{"compound": "amorphous-phase In2O3", "system": "In atom (bonded to 6 O; 3.90 Å from the defect) at interstitial H (charge +1; as a hydroxyl; nearest metals In at 2.4 Å, In at 2.7 Å, In at 2.8 Å, In at 2.9 Å and In at 3.7 Å)", "method": "DFT-r2SCAN", "remark": "such values missed their lab check, which had only other elements; a learned potential made the glass; the sign means little, as η is near 1", "¹¹⁵In quadrupolar coupling constant C_Q [MHz]": -251, "η (EFG)": 0.99}
{"compound": "a-In-Zn-O (cation ratio In:Zn = 1:2)", "system": "In atom (bonded to 5 O at 2.06 to 2.29 Å), sample 4, generated by quenching, no defect introduced", "method": "HSE06 on r2SCAN geometries", "remark": "such values missed their lab check, which had only other elements; a learned potential made the glass", "¹¹⁵In quadrupolar coupling constant C_Q [MHz]": -78}